DFT results

Crystal, Symmetry, System, experiment, Functional, Calculated electronic band gap [eV]
YAgTeSe, "Cmm2, orthorhombic", -, -, r2SCAN+SOC, 0.99
Sc₂O₃, "P6₃/mmc, hexagonal", lattice parameters set to In₂O₃ values, "unstrained Sc2O3 (cubic, Ia-3): band gap = 6.0 eV", HSE, 4.57
InHCl, "Immm, orthorhombic", lattice parameters set to InHBr values, -, WC, 1.95
HgMoO₄, "C2/c, monoclinic", +1.6% uniaxial deformation along [100], -, HSE, 3.43